DFT (PBEsol) run on tetragonal SrZrO2Se (space group P4/mmm) finished: volume = 18.6 Å³/atom
EAM (force field) run on trigonal FePtPd (space group P3m1) (remark: not the ground state; without LO-TO splitting) finished: highest zone-center phonon = 239 cm-1
PBE+D3(BJ) run on monoclinic ordered W0.5Mo0.5SSe (space group Pm), +2% equibiaxial strain in (001) finished: electron effective mass = 0.71 m_e
PET-OMat-S (machine-learned potential) run on tetragonal Mn4FeNi5 (space group P4/mmm) finished: formation energy = -0.04 eV/atom
DFT (PBE) run on TaNbO5 (space group P21/m), +3.38% shear strain between [100] and [010] finished: hole mass (harmonic mean over directions) = 2.244 m_e
rSCAN run on orthorhombic HfSnSe4 (space group Cmmm) finished: density of states within about 0.2 eV of the Fermi level = 0.129 states/eV per atom
MACE-MPA-0 (machine-learned potential) run on CrCl3, two-dimensional crystal, both in-plane lattice constants changed by +2% finished: energy relative to the unstrained cell = 4.757 meV/atom, mean in-plane stress, positive in tension = 0.869 N/m
DFT (r2SCAN) run on ordered MoTe1.5S0.5, two-dimensional crystal, both in-plane lattice constants changed by +2.4% (remark: doubtful) finished: electron affinity = 4.05 eV